First-principles data

monoclinic zirconium(IV) oxide, Mg_Zr-C_O complex, charge 0, spin 1, on the O site with 3 Zr at a mean 2.09 Å, about C1 symmetry, nucleus: Zr with 6 O at 2.11 to 2.20 Å and 1 C at 2.36 Å, 2.36 Å from the atom with the most spin; HSE; net f spin on the atom (in its PAW sphere): 0.002 electrons